Computed values

| Crystal | Case | Theory | Remark | Interaction energy (1.2 Å apart) [eV] | Interaction energy (1.3 Å apart) [eV] | Interaction energy (1.4 Å apart) [eV] | Interaction energy (1.5 Å apart) [eV] | Interaction energy (1.6 Å apart) [eV] | Interaction energy (1.8 Å apart) [eV] |
|---|---|---|---|---|---|---|---|---|---|
| Fe + Ga system (two neutral atoms in free space) | lowest state found, E(AB) − E(A) − E(B) | scalar-relativistic Hartree-Fock | not checked against measurements | 42.18 | 27.92 | 18.77 | 12.92 | 8.864 | 4.353 |